First-principles data

Within r2SCAN, HgBeS2 [I-42d] is found to have an electronic dielectric constant of 6.67, a frequency of the lowest Γ-point optical mode of 46 cm-1, a top of the phonon spectrum at Γ with the LO–TO correction applied of 567 cm-1 and a mean polar phonon frequency of 82 cm-1. Within r2SCAN, Na4Si23 [Pm-3n] is found to have a bulk modulus K of 84 GPa. Within PBEsol, Na5Ca2 [R-3m] is found to have a mean atomic volume of 38 Å³ per atom. Within DD-r2SCANH with spin-orbit coupling, orthorhombic bismuth metasilicate [Cmc2_1] is found to have an offset of the lowest direct gap above the band gap computed with DD-r²SCANH of 0.07 eV. PrCo3Ni2 [P6/mmm] was studied in r2SCAN, where its enthalpy of formation equals 0.0 eV per atom. Within r2SCAN, CdZn3Se4 [I-42m] is found to have a rigidity modulus of 25 GPa and a Young modulus of 66 GPa. Sc3S4 [Cmmm] was studied in r2SCAN, where its bulk modulus K equals 78 GPa. Within r2SCAN, Sc5GeS5 [C2/m] is found to have a bulk modulus K of 83 GPa. HfZr3C2 [P-3m1] was studied in G0W0 from r2SCAN, where its excited-electron lifetime at 2 eV from one-shot GW equals 3.8 fs, its λ_IMFP of electrons at an energy of 2 eV (G0W0) equals 2.2 nm, its λ_IMFP of electrons at an energy of 5 eV (G0W0) equals 0.44 nm, its hot-hole lifetime at 2 eV (G0W0) equals 2.2 fs and its hot-hole inelastic mean free path λ_h at 2 eV from one-shot GW equals 0.5 nm. Within r2SCAN, a (1 1 0)-oriented W3Ge4 surface [I4/mmm] is found to have a γ_surf of 1.8 J m-2. Within Boltzmann equation in r2SCAN, CuAu-ordered copper indium sulfide [P-4m2] is found to have a lattice thermal conductivity anisotropy ratio κ_max/κ_min at room temperature (BTE, r2SCAN) of 1.17, a smallest eigenvalue of the κ_L tensor at room temperature (r2SCAN-BTE) of 8.54 W/(m·K), a mode-averaged phonon linewidth normalized by frequency at room temperature with the r2SCAN meta-GGA of 1.8 % and an average lattice thermal conductivity at room temperature from the Boltzmann transport equation with r2SCAN of 9.52 W/(m·K). Experimentally, CuInS2 (chalcopyrite, I-42d) has a thermal conductivity of 0.037 W/(cm K). Within G0W0 with spin-orbit coupling, ilmenite CdSnO3 [R-3] is found to have a calculated energy band gap of 3.1 eV. In the lab, it shows a band gap of 3.07 eV (ilmenite). ordered In0.5GaAl0.5O3 [P-1] was studied in r2SCAN, where its enthalpy of formation equals -2.3 eV per atom. The (10-11) surface of Ti3GeC2 [P63/mmc] was studied in r2SCAN, where its γ_surf equals 2.2 J m-2. Within r2SCAN+rVV10, Si2BP [I-42d] is found to have a rigidity modulus of 106 GPa and a Young modulus of 248 GPa. IrSbS [Pca2_1] was studied in HSE06, where its calculated energy band gap equals 1.7 eV. Within r2SCAN, Hf3TaC4 [R-3m] is found to have a mean atomic volume of 12 Å³ per atom. Within r2SCAN, the (1 0 0) surface plane of parsonsite (Pb2UO2(PO4)2) is found to have a γ_surf of 0.4 J m-2. CuBe2GaTe4 [I-42m] was studied in AMSET without the carriers' screening of phonons (r2SCAN's bands fitted to HSE06's, with spin-orbit coupling), where its AMSET-calculated hole mobility μ_h at 600 K equals 97 cm² V⁻¹ s⁻¹, its peak thermoelectric power factor (PF) for holes calculated with AMSET at 600 K equals 22.1 μW/(cm K²), its thermoelectric power from AMSET for 10¹⁹ holes/cm³ at 600 K equals 330 μV/K, its peak p-type ZT at 600 K with an assumed lattice thermal conductivity equals 0.74, its hole drift mobility along the second-best axis at T = 600 K from AMSET equals 101 cm² V⁻¹ s⁻¹ and its polar optical phonon scattering rate of holes in the pure crystal at 600 K equals 36.8 per ps. a (1 1 -2)-oriented La3Re2O10 surface [C2/m] was studied in r2SCAN, where its γ_surf equals 0.9 J m-2. arsenopyrite-type RuSbTe [P21/c] was studied in strained cells' stresses (r2SCAN+rVV10), where its longitudinal elastic constant supplied to AMSET equals 234 GPa. Within HSEsol, Ca2Ti3O8 [C2/m] (remark: without LO-TO splitting) is found to have a highest Γ-point phonon frequency of 721 cm-1. Sb4O5Br2 [P2_1/c] was studied in r2SCAN, where its ε_∞ (r2SCAN) equals 5.13. Ca2CuSi [Amm2] was studied in r2SCAN, where its ρ(300 K) for 8 nm × 8 nm wire from r2SCAN equals 35.8 micro-ohm cm. vanadium(III) oxyfluoride [Pmn2_1] was studied in r2SCAN+U, where its enthalpy of formation equals -2.8 eV per atom. Pt3Cd2 [I4/mmm] was studied in r2SCAN, where its enthalpy of formation equals -0.3 eV per atom. Within r2SCAN with the gap of HSE06, with independent particles, PbTi2SnO6 [Amm2] is found to have a largest principal refractive index in the long-wavelength limit of 2.38 and a single-oscillator energy E_0 of 7.0 eV. Ca3PbSe4 [Pmmm] was studied in AMSET without the carriers' screening of phonons (r2SCAN's bands fitted to HSE06's, with spin-orbit coupling), where its fraction of electron scattering due to polar phonons in the pure crystal at 600 K equals 96 %, its n-type power factor anisotropy at 600 K (AMSET, best-axis peak over worst-axis value at the same doping) equals 64.8, its AMSET-calculated best-axis power factor (PF) at 600 K, maximized over electron concentration equals 56.5 μW/(cm K²), its electrical conductivity at an electron concentration of 10¹⁹ cm⁻³ and 600 K (AMSET) equals 32 S/cm and its μ_e (n = 10¹⁹ cm⁻³, 600 K, AMSET) equals 20 cm² V⁻¹ s⁻¹. Within G0W0 from r2SCAN, before the exciton, BaCaSn [Pnma] is found to have a calculated E_g (G0W0, no excitonic correction) of 0.75 eV. Within HSE06, with r2SCAN's spin-orbit correction, ordered MgSe0.8S0.2 [Immm] is found to have a calculated photodiode E_g of 2.64 eV. PaVO5 [C2/c] was studied in r2SCAN+rVV10, where its enthalpy of formation equals -3.2 eV per atom. lutetium oxyhydroxide [P2_1/m] was studied in HSE06, where its electronic dielectric constant equals 3.37, its frequency of the lowest Γ-point optical mode equals 122 cm-1 and its top of the phonon spectrum at Γ with the LO–TO correction applied equals 3886 cm-1.